{"formula": "Pt2Mo-type VNi2", "sg": "Immm", "case": "(110) surface, 6.1 Å film", "xc": "DFT (PBEsol)", "mean NN distance [Å]": 2.413, "slab thickness between the outermost nuclei [Å]": 4.038, "minimum interatomic distance [Å]": 2.411}
{"formula": "Hf₂Nb₃(010) surface", "sg": "Fmmm", "case": "9.8 Å slab", "xc": "DFT (PBE)", "mean NN distance [Å]": 2.810, "slab thickness between the outermost nuclei [Å]": 7.597, "minimum interatomic distance [Å]": 2.645}
{"formula": "Mn₂ZnAl(110) surface", "sg": "P4/mmm", "case": "5.8 Å slab", "xc": "DFT (PBE)", "mean NN distance [Å]": 2.605, "slab thickness between the outermost nuclei [Å]": 4.107, "minimum interatomic distance [Å]": 2.585}
{"formula": "GeSiC(010) surface", "sg": "Imm2", "case": "3.4 Å slab", "xc": "DFT (PBEsol)", "mean NN distance [Å]": 1.953, "slab thickness between the outermost nuclei [Å]": 5.667, "minimum interatomic distance [Å]": 1.880}